formula	symmetry	functional	remark	K0 [GPa]	experiment
Sr4MoWCr2O12	#139	PET-OMat-S (machine-learned potential)	not the ground state	150	-
In5P4Sb	R3m	PET-OMat-S+D3(BJ) (machine-learned potential)	doubtful: the cell is unstable against strain in DFT	57	-
Y4MgZnSe8	F-43m	PET-OMAD-S (machine-learned potential)	-	56	-
CoIrNi6Ge4Si4	#6	PET-OMat-S (machine-learned potential)	-	157	-
In3Sb2P	#119	DFT (r2SCAN)	-	49	-
cubic SnTe	-	DFT-PBEsol	-	48	bulk modulus = 43.5 GPa (cubic, 300 K)
Au3Y3Se5S	#146	PET-OMat-S (machine-learned potential)	-	33	-
InGa2Al2P5	Pm	GFN1-xTB (tight binding)	-	71	-
WMnAs (tungsten manganese arsenide)	#129	DFT-PBE	-	207	-
NbVN2	P3m1	PET-MAD-S 1.6 (machine-learned potential)	-	226	-
SnGeSi2O8	#47	rigid-ion Morse (force field)	-	278	-
Cu4SiGeO8	#119	SevenNet-0 (machine-learned potential)	-	77	-
Ir3NiPt2Cu3 intermetallic	#157	PET-OMat-S (machine-learned potential)	-	224	-
Ti2TaVO8 (titanium tantalum vanadium oxide)	#1	SevenNet-l3i5 (machine-learned potential)	-	185	-
chalcopyrite CuInSe2	I-42d	DFT (r2SCAN)	-	61	bulk modulus = 75 GPa
Lu4AlGa3O12 (lutetium aluminum gallium oxide)	#146	MACE-MPA-0 (machine-learned potential)	-	179	-